Calculated properties

rev-vdW-DF2//r2SCAN+rVV10 predicts that the etch step NF3(g) → 2 F (each on 2 Rh) + F (on 3 Rh) + N (on 3 Rh) (NF3 breaking its N-F bond) on bare rhodium (111) facet (0.99 nm² supercell) (remark: not checked against measurements; its electronic state is in doubt; r2SCAN+rVV10's magnetism here may be an artefact) has an adsorption energy before reaction (negative if bound) of -0.41 eV and a reaction energy (from the separated reactants to the product) of -6.12 eV.
RPBE//r2SCAN+rVV10 predicts that the reaction SiH3CH3(g) → SiH3* + CH3* (dissociative adsorption) at the two atoms of one dimer (bare Si and bare Si) on otherwise Cl-passivated Si(001)-(2 × 1) surface (cell area 2.36 nm²) (remark: not checked against measurements) has an adsorption energy before reaction (negative if bound) of -0.03 eV and a reaction energy (from the separated reactants to the product) of -1.57 eV.
HSE06-D3(BJ)//r2SCAN+rVV10 gives the ligand transfer Cl* + HCOOH → HCOO* + HCl, which hands HCOO to a top Co atom (originally bonded to 5 Cl) on CoCl2(10-14) surface (1.49 nm² supercell) (remark: not checked against measurements) an adsorption energy before reaction (negative if bound) of -0.82 eV, a reaction energy (from the separated reactants to the separated products) of 0.47 eV, a reaction energy (from the separated reactants to the adsorbed products, before desorption) of 0.19 eV and a desorption energy of the gaseous product of 0.28 eV.
r2SCAN+rVV10 gives the reaction O-H* + ZrCl4 → O-ZrCl3* + HCl (first ligand exchange) on alpha-cristobalite SiO2 (101) surface, single silanol coverage 4.9 /nm² (1.63 nm² supercell) (remark: not checked against measurements) an adsorption energy before reaction (negative if bound) of -1.18 eV, a reaction energy (from the separated reactants to the separated products) of -0.44 eV, a reaction energy (from the separated reactants to the separated products, at the best site found) of -0.62 eV, a reaction energy (from the separated reactants to the adsorbed products, before desorption) of -0.61 eV and a desorption energy of the gaseous product of 0.18 eV.
ωB97M-V//r2SCAN+rVV10 gives the etch step *Hf + *OH + HI(g) → *Hf-I + H2O(g) (HI turning OH into H2O) on HfO2(001) in the monoclinic phase, hydroxylated with 7.6 bridge-site OH per nm² (1.06 nm² supercell) (remark: not checked against measurements) an adsorption energy before reaction (negative if bound) of -0.50 eV, a reaction energy (from the separated reactants to the separated products) of 0.28 eV, a reaction energy (from the separated reactants to the adsorbed products, before desorption) of -0.98 eV and a desorption energy of the gaseous product of 1.27 eV.
r2SCAN+rVV10 predicts that the reaction Ga(CH3)3(g) → Ga(CH3)2* + CH3* (dissociative adsorption) at the two atoms of one dimer (bare Ge and bare Ge) on H-terminated Ge(001)-(2×1) except at the reaction site (2.56 nm² supercell) (remark: not checked against measurements) has an adsorption energy before reaction (negative if bound) of -0.75 eV and a reaction energy (from the separated reactants to the product) of -2.20 eV.
ωB97M-V//r2SCAN+rVV10 predicts that the reaction Si-H* + SiH3(NiPr2) → Si-SiH3* + HNiPr2 (ligand exchange on a hydrogen-ended surface) on (2×1)-reconstructed Si0.5Ge0.5(100) surface with each dimer atom capped by a single hydrogen atom (1.22 nm² supercell) (remark: not checked against measurements; one random arrangement of the alloy) has an adsorption energy before reaction (negative if bound) of -0.58 eV and a reaction energy (from the separated reactants to the separated products) of 0.05 eV.
ωB97M-V//r2SCAN+rVV10 gives the reaction H2(g) + CH3* → H* + CH4(g) (exchange with a surface group; the molecule's H atom bonds to the surface group's C atom, and the rest of the molecule stays on the surface) at a surface Ga atom on otherwise clean GaN(11-20) surface (neighbouring N site occupied by H, cell area 1.14 nm²) (remark: not checked against measurements; a state may be no true minimum) an adsorption energy before reaction (negative if bound) of -0.16 eV.
ωB97M-V//r2SCAN+rVV10 gives the reaction N-H* + MgCp2 → N-Mg(C5H5)* + CpH (first ligand exchange) on AlN(10-10) with adsorbed NH2 (one per top Al) and H (one per top N) (0.93 nm² supercell) (remark: not checked against measurements) an adsorption energy before reaction (negative if bound) of -1.18 eV, a reaction energy (from the separated reactants to the separated products) of 0.11 eV, a reaction energy (from the separated reactants to the separated products, at the best site found) of -0.32 eV, a reaction energy (from the separated reactants to the adsorbed products, before desorption) of -0.38 eV and a desorption energy of the gaseous product of 0.49 eV.
HSE06-D3(BJ)//r2SCAN+rVV10 gives the reaction SiH4(g) + H* → SiH3* + H2(g) (exchange with a surface group; the molecule's Si atom gives one of its own H atoms to the leaving group, and takes the surface's) at a surface Si atom on H-covered Si(001)-2×1, with one P atom just under the site (2.36 nm² supercell) (remark: not checked against measurements; its electronic state is in doubt) an adsorption energy before reaction (negative if bound) of -0.30 eV, a reaction energy (from the separated reactants to the separated products) of -0.26 eV, a reaction energy (from the separated reactants to the adsorbed products, before desorption) of -0.30 eV and a desorption energy of the gaseous product of 0.04 eV.
HSE06-D3(BJ)//r2SCAN+rVV10 with a CCSD(T) cluster correction gives the etch step (*N)2(*NH)Si(OH) + HCl(g) → (*N)2(*NH)SiCl + H2O(g) (HCl replacing OH) on (0001)-oriented β-Si3N4 covered by OH and NH species at respective areal densities of 6.0 and 6.0 per nm² (cell area 1.50 nm²) (remark: not checked against measurements; the surface is metastable, as it has a lower form) an adsorption energy before reaction (negative if bound) of -0.28 eV, a reaction energy (from the separated reactants to the separated products) of 0.31 eV, a reaction energy (from the separated reactants to the adsorbed products, before desorption) of -0.10 eV and a desorption energy of the gaseous product of 0.41 eV.
RPBE//r2SCAN+rVV10 predicts that the reaction OH* + EtSH → SEt* + H2O (surface group's replacement) on (0001)-oriented α-Al2O3 with a hydroxylated surface, 15.3 bridge-bonded OH per nm² (1.37 nm² supercell) (remark: not checked against measurements) has an adsorption energy before reaction (negative if bound) of 0.16 eV and a reaction energy (from the separated reactants to the separated products, at the best site found) of 1.44 eV.
RPBE//r2SCAN+rVV10 predicts that the etch step NF3(g) → F (on 1 Al) + 2 F (each on 2 Al) + N (on 2 Al and 2 Ni) (NF3 breaking its N-F bond) on bare NiAl(110) (0.92 nm² cell) (remark: not checked against measurements) has an adsorption energy before reaction (negative if bound) of 0.10 eV and a reaction energy (from the separated reactants to the product) of -8.39 eV.
HSE06-D3(BJ)//r2SCAN+rVV10 predicts that the reaction SiH4(g) → SiH3* + H* (dissociative adsorption; SiH3 goes to the Ge atom and H to the Ga atom) at the two atoms of one dimer (bare Ge and bare Ga) on clean Ge(001)-(2×1) (2.56 nm² supercell) (remark: not checked against measurements) has an adsorption energy before reaction (negative if bound) of -0.43 eV and a reaction energy (from the separated reactants to the product) of -1.06 eV.